Simulation summary

La3Pd4Ge4 (space group C2/m), Si incorporated on the Ge sublattice (Si_{Ge}) (5-fold site), 1 in 12 by GGA-PBEsol => substitutional energy -0.25 eV
LaYIrGa (space group Amm2) by PET-OMat-S (machine-learned potential) => compression modulus 75 GPa